{"compound": "MnAl2Sb2Te", "space_group": "No. 156", "system": "gap: HSE06, wavelength: 248, thickness: 500", "method": "r²SCAN+rVV10 with independent particles and HSE06's gap", "absorption coefficient at 248 nm [per μm]": 134.25, "limiting solar efficiency of a film 500 nm thick [%]": 17.5, "electronic permittivity by independent particles": 8.70}